First-principles data

We ran DFT (r2SCAN) on Ga on Si's site near the interface of amorphous SiO2 on amorphous InGaZnO4 (1.3 Å into the amorphous SiO2 from interface 1, at a site bonded to 4 O) (remark: one site in one model; shallow levels aren't counted) and found that its energetically favored charge state with the Fermi level at the top of the valence band of amorphous InGaZnO4 is 0.00 e and its stable charge q with the Fermi energy at the amorphous InGaZnO4 conduction-band edge is -1 e.